Simulation summary

Compound, Symmetry, System, Method, Remark, E_f [eV]
CaO4Cl2, -, "neutral O vacancy in a sheet, 28-atom cell, from the pure elements", r²SCAN, -, 0.27
SrScSb, I4/mmm, "neutral Sb vacancy, 30-atom cell, from the pure elements", PET-OMat-S (machine-learned potential), -, 3.64
ordered Si0.5Ge0.5, "C2, No. 5", "neutral Ge-site vacancy (site 3 of 3), 30-atom supercell, Ge-rich conditions", PET-OMat-S (machine-learned potential), -, 3.02
Mg5AuZn2, "Fmmm, No. 69", "neutral Au self-interstitial, vs. pure elements, 32 atoms/cell", PET-MAD-S 1.6 (machine-learned potential), -, 0.07
Zr2V3Pt, "P63/mmc, No. 194", "neutral Pt antisite on the Zr site, vs. pure elements, 36 atoms/cell", r2SCAN+SOC, doubtful: it includes the strain energy of another functional's geometry, 0.11
Ta2O5, Cmmm, "neutral Li interstitial, 28-atom cell, from the pure elements", r²SCAN, -, -1.33
Y2ZnAl, "P4/mmm, No. 123", "neutral Y-site vacancy, vs. pure elements, 32 atoms/cell", SOGGA, doubtful: it includes the strain energy of another functional's geometry, 2.72
In6AlAs2Sb5, Cm, "neutral In vacancy (site 3 of 6), 42-atom cell, from the pure elements", vdW-DF2, doubtful: it includes the strain energy of another functional's geometry, 0.27
Ca6MgGa, "I4/mmm, No. 139", "neutral Mg-site vacancy, vs. pure elements, 32 atoms/cell", MACE-MPA-0 (machine-learned potential), -, 0.30
W2Mo13, "P-1, No. 2", "neutral Mo-site vacancy (site 6 of 7), 30-atom supercell, Mo-rich conditions", r2SCAN+SOC, doubtful: it includes the strain energy of another functional's geometry, 3.26
ordered Rb0.5Na2.5As, "Immm, No. 71", "neutral Na-site vacancy (2-fold site), vs. pure elements, 32 atoms/cell", PET-OMat-S (machine-learned potential), -, 1.24
Nb3WSi2C6, "P3m1, No. 156", "neutral C-site vacancy (site 1 of 6), vs. pure elements, 36 atoms/cell", PET-MAD-S 1.6 (machine-learned potential), -, 2.18
KCuS, "P63/mmc, No. 194", "neutral Cu antisite on the S site, vs. pure elements, 24 atoms/cell", r2SCAN+D3(BJ), -, 4.99
Pt3Ag5, "R-3m, No. 166", "neutral Ag-site vacancy (site 3 of 3), 32-atom supercell, Pt-rich conditions", PET-MAD-S 1.6 (machine-learned potential), -, 0.85
ZrRh2Cu, Fm-3m, "neutral Zr vacancy, 32-atom cell, from the pure elements", PET-MAD-S 1.6 (machine-learned potential), -, 4.36
Rb2Se5, "C2/m, No. 12", "neutral Rb-site vacancy, 28-atom supercell, Se-rich conditions", OFR2, -, 0.65